DFT results

* SrAu4Zn6 (P-6m2, #187), neutral vacant Zn site (Va_Zn) (11-fold site), 33 atoms per supercell: vdW-DF-cx density of states within about 0.4 eV of the Fermi level 0.345 states/eV per atom
* ordered Si0.5Ge0.5 (R3, #146), neutral vacant Si site (Va_Si) (next to 2 Ge and 2 Si), 32-atom simulation cell, Si-rich chemical potentials: r2SCAN formation energy 1.69 eV